First-principles data

[optB88-vdW] HfSc3Ta4Ga4 [#107] (remark: doubtful: it includes the strain energy of another functional's geometry): excess enthalpy over a mechanical mixture of P4/nmm ScTaGa and P4/nmm HfTaGa = 9.271 meV per atom